MVS predicts that Sn substituting for In (next to 4 Ca, 2 Ga and 6 In) in Ca2In5Ga [I4/mmm] (1 in 20) has a near-Fermi-level density of states (DOS, window half-width ≈ 0.4 eV) of 0.421 states/eV per atom.

HSE predicts that a neutral V_Sb center (site 2 of 7) in InGa₆Sb₇ [P1, No. 1] (28-atom cell, from the pure elements) (remark: doubtful: it includes the strain energy of another functional's geometry) has a defect formation enthalpy ΔH_f of 2.78 eV.

HSE predicts that Hf₂Zn₃Al₃ [Pmmm, No. 47] has a near-Fermi-level density of states (DOS, window half-width ≈ 0.4 eV) of 0.235 states/eV per atom.

rVV10 predicts that a neutral Se_S center in Ga₄Se₃S [C2/m, No. 12] (32-atom cell, from the pure elements) has a defect formation enthalpy ΔH_f of 0.36 eV.